Simulation summary

We ran r²SCAN on Ca$_8$PdAu$_2$ (space group C2/m) and found that its bulk modulus is 28 GPa. We ran r²SCAN+rVV10 on Sr$_3$PbBr$_6$Cl$_2$ (space group C2/m) and found that its hole mass 4° off the a-axis is 1.0 m0, its hole effective mass along [010] is 3.7 m0 and its hole mass 4° off the ab-plane normal is 7.9 m0.